Calculated properties

- methylated amorphous SiO2 (a model of SiOCH), with 2.8 Si-CH3 and 1.4 OH per nm², H2 adsorbed on a full inhibitor layer of pivalic acid (bound by tBuCOOH + OH* → C5H9O2* + H2O; 0.7 per nm²), 1.45 nm² cell: transition-state theory on ωB97M-V//r2SCAN+rVV10 (remark: r2SCAN+rVV10 missed its lab check on layers' densities and losses; one patch of a glass that a learned potential made; the slab may have a lower form) Arrhenius activation energy of molecular desorption (250 °C) 0.01 eV, log10 of the rate constant of molecular desorption in s⁻¹ (150 °C) 11.8, log10 of the rate constant of molecular desorption in s⁻¹ (250 °C) 11.8, log10 of the rate constant of molecular desorption in s⁻¹ (350 °C) 11.8, log10 of the rate constant of molecular desorption in s⁻¹ (450 °C) 11.8
- a-Al₂O₃ (7.2 OH/nm²), MoOCl4 adsorbed on a full inhibitor layer of acetic acid (bound by AcOH + OH* → C2H3O2* + H2O; 5.4 per nm²), less one molecule per cell,, lateral cell area: 1.11 nm²: transition-state theory on optB88-vdW//r2SCAN+rVV10 (remark: not checked against measurements; one patch of a glass that a learned potential made; the reference layer relaxed to a lower form; the slab has a lower form; with estimated vibrations) Arrhenius activation energy of molecular desorption (400 °C) 0.99 eV, log10 of the rate constant of molecular desorption in s⁻¹ (250 °C) 7.1, log10 of the rate constant of molecular desorption in s⁻¹ (400 °C) 9.3, log10 of the rate constant of molecular desorption in s⁻¹ (550 °C) 10.6
- amorphous Si3N4 with 4.3 NH2 and 4.3 NH per nm², HfCl4 adsorbed on a full inhibitor layer of butylamine (bound by BuNH2 → C4H11N*; 1.7 per nm²), less one molecule per cell,, 1.16 nm² cell: transition-state theory on r2SCAN+rVV10 (remark: not checked against measurements; one patch of a glass that a learned potential made; the slab has a lower form; with estimated vibrations) Arrhenius activation energy of molecular desorption (250 °C) 2.71 eV, log10 of the prefactor of molecular desorption in s⁻¹ (250 °C) 18.8, log10 of the rate constant of molecular desorption in s⁻¹ (150 °C) -13.5, log10 of the rate constant of molecular desorption in s⁻¹ (250 °C) -7.3, log10 of the rate constant of molecular desorption in s⁻¹ (350 °C) -3.1
- a-HfO₂ (6.7 OH/nm²), HfI4 adsorbed on a full inhibitor layer of acetylacetone (enol) (bound by Hacac + OH* → C5H7O2* + H2O; 3.3 per nm²), less one molecule per cell,, lateral cell area: 1.19 nm²: transition-state theory on rev-vdW-DF2//r2SCAN+rVV10 (remark: not checked against measurements; one patch of a glass that a learned potential made; with estimated vibrations) Arrhenius activation energy of molecular desorption (250 °C) 0.97 eV, log10 of the rate constant of molecular desorption in s⁻¹ (150 °C) 7.0, log10 of the rate constant of molecular desorption in s⁻¹ (250 °C) 9.2, log10 of the rate constant of molecular desorption in s⁻¹ (350 °C) 10.7
- clean W(110) surface, C6H6 adsorbed, lateral cell area: 1.13 nm²: transition-state theory on rev-vdW-DF2//r2SCAN+rVV10 (remark: this method missed its lab check on desorption) Arrhenius activation energy of molecular desorption (250 °C) 2.53 eV, log10 of the rate constant of molecular desorption in s⁻¹ (150 °C) -12.8, log10 of the rate constant of molecular desorption in s⁻¹ (250 °C) -7.0, log10 of the rate constant of molecular desorption in s⁻¹ (350 °C) -3.1, log10 of the rate constant of molecular desorption in s⁻¹ (450 °C) -0.3
- clean Ru(0001) surface, tetrakis(dimethylamido)hafnium adsorbed on a full inhibitor layer of benzenethiol (bound by PhSH → C6H5* + S* + ½ H2; 1.9 per nm²), lateral cell area: 1.57 nm²: transition-state theory on r2SCAN+rVV10 (remark: not checked against measurements; with estimated vibrations) Arrhenius activation energy of molecular desorption (250 °C) 0.81 eV, log10 of the prefactor of molecular desorption in s⁻¹ (250 °C) 19.1, log10 of the rate constant of molecular desorption in s⁻¹ (150 °C) 9.4, log10 of the rate constant of molecular desorption in s⁻¹ (250 °C) 11.2, log10 of the rate constant of molecular desorption in s⁻¹ (350 °C) 12.5